First-principles data

With LAK on r2SCAN geometries, we obtain for Sn-doped InAlP$_{2}$ (P-4m2, 6.25% of In sites substituted, 6.8×10²⁰ cm⁻³) (ordered-alloy model without spin-orbit coupling, periodic arrangement of neutral dopant atoms, undoped bulk r2SCAN cell dimensions) (remark: not checked against measurements; its carriers are neither clearly free nor bound) a theoretical average energy of the spin-majority Sn s gap state, referenced to the valence-band maximum of 2.19 eV, a theoretical lower band edge of the majority-spin Sn s defect band within the gap, above E$_{V}$ of 2.10 eV, a theoretical upper edge of the majority-spin tin s level in the band gap above the valence-band maximum of 2.26 eV, a filling fraction of the majority-spin Sn s state in the bandgap of 93 % and a Sn site projection of the spin-majority Sn s-derived gap state of 28 %.